interstitial Y solute atom in hydrogenated amorphous silicon carbonitride SiCN:H (21% H), for q = +1, averaged over cells with only the lowest-energy site of each counted / r²SCAN (remark: the glass is a bond-switching model; the guest binds to a flaw of the glass in some cells) / Q_B(Y) 2.03 e / total magnetic moment 0.0 μB
cubic RuTi (space group Pm-3m), Y diffusion via vacancies, occupying the Ti lattice site, associated with a missing Ti atom / r²SCAN / net Bader charge of the Y atom in the transition state 1.46 e / m_Y at the TS 0 μB / V_rel (saddle point) 8.7 Å^3 / minimum Y-Ru distance at the transition state 2.72 Å / minimum Y-Ti distance at the transition state 3.11 Å
bixbyite yttrium sesquioxide, H–Al complex (H_i–Al_Y), net charge +1, at the Y lattice position having 6 O atoms 2.25 to 2.33 Å away / r²SCAN / Y Bader charge (one atom, 3.4 Å from the defect center) 2.21 e / average net Bader charge of 3 yttrium atoms at a distance of 3.6 Å from the defect centre 2.20 e / average net Bader charge of 2 oxygen atoms at a distance of 3.8 Å from the defect centre -1.46 e / Y Bader charge (one atom, 3.9 Å from the defect center) 2.21 e / Y Bader charge (one atom, 4.0 Å from the defect center) 2.21 e / average net Bader charge of 2 yttrium atoms at a distance of 4.1 Å from the defect centre 2.20 e
orthorhombic dinickel silicide (Ni2Si) (space group Pnma), Y incorporated on the Si sublattice / r²SCAN / net Bader charge of yttrium 1.47 e / μ(Y) 0 μB / defect relaxation volume 15.0 Å^3 / d_min(Y-Ni) 2.49 Å / d_min(Y-Si) 3.08 Å
alpha-aluminum(III) oxide, Y–Y complex (Y_Al–Y_Al), charge 0, atom: Y with 9 O at 2.05 to 3.06 Å, part of the defect / r²SCAN / net Bader charge on Y in the ground state 2.17 e
Y atom inserted into amorphous Ti35Al15N50, atom relaxed after insertion at the largest voids, unweighted mean over sites / r²SCAN (remark: a learned potential made the glass) / QTAIM charge of Y at the equilibrium position 1.94 e / Bader volume of Y at its equilibrium site 13.1 Å^3 / local magnetic moment of Y in the relaxed position 0 μB / equilibrium distance between Y and the closest atom 2.26 Å
single Y atom on freestanding h-BN monolayer with a 21.8° tilt grain boundary of pentagon-heptagon (5-7) pairs containing N-N bonds, as-landed position, atom supplied from below / r2SCAN+rVV10 / Q_B(Y) 0.74 e / Hirshfeld spin moment of Y 0.83 μB / total magnetic moment 1 μB / shortest Y–N interatomic distance 2.47 Å / shortest Y–B interatomic distance 2.52 Å
Y on Nb's site in amorphous Ni60Nb40, mean over sites / r²SCAN (remark: a learned potential made the glass) / Q_B(Y) 1.48 e / QTAIM atomic volume of Y 13.7 Å^3 / magnetic moment per Y atom 0 μB / shortest interatomic distance from Y 2.68 Å